We ran r²SCAN on NiAs-type CrTe and found that its density of states within about 0.4 eV of the Fermi energy is 0.447 states/eV per atom, its spin polarization P close to the Fermi level is 55.28 % and its largest atomic spin magnetic moment is 3.827 Bohr magnetons. Measurements on it find an ordered moment of 2.45 μB (NiAs type, for Cr).